At the r²SCAN level, intermetallic Ta5W2 (space group R-3m) shows an absorption cross section per particle volume (C_abs/V) for a small sphere immersed in water, 400 to 700 nm of 14 μm²/μm³ and an absorption cross section per particle volume (C_abs/V) for a small sphere immersed in water, 700 to 1350 nm of 5.5 μm²/μm³.